First-principles data

a free-standing (001) film of 2 cation layers cut from tetragonal (P42/nmc) Hf0.5Zr0.5O2, indexed on a 3.6 × 3.6 × 5.2 Å cell, Hf and Zr in alternate planes, with 2 H2O taken up on each face per 26 Å² cell / r2SCAN+rVV10 (remark: not checked against measurements; the film left that phase as it relaxed, and what it became depends on the search; sensitive to the arrangement of H) / absolute vacuum-level difference between the two surfaces: 0.01 eV
freestanding (111)-oriented film of cubic ZrO₂ (P4̄3m, 5 cation layers thick), 2 substitutional (NH)_O per 45 Å² of each surface / LDA on r2SCAN+rVV10 geometries (remark: not checked against measurements; the film left that phase as it relaxed, and what it became depends on the search; sensitive to the arrangement of H) / absolute vacuum-level difference between the two surfaces: 0.00 eV
t-HfO₂ (001) slab in vacuum (P42/nmc, 6 cation layers), indexing cell 3.6 Å × 3.6 Å × 5.2 Å, O-to-NH substitution density of 1 per 25 Å² per side / HSE06 on r2SCAN+rVV10 geometries (remark: not checked against measurements; it may have no barrier to the lower form; sensitive to the arrangement of H; only metastable) / absolute vacuum-level difference between the two surfaces: 0.00 eV / IE shift vs. bare film (from bulk Ev, avg. of both faces): -1.03 eV
unsupported (100) slab of rutile TiO₂ (space group P42/mnm) containing 6 cation layers, 2×2 slab, coverage of 3 H₂O per 54 Å² on each face / PBEsol on r2SCAN+rVV10 geometries (remark: not checked against measurements; sensitive to the arrangement of H) / absolute vacuum-level difference between the two surfaces: 0.00 eV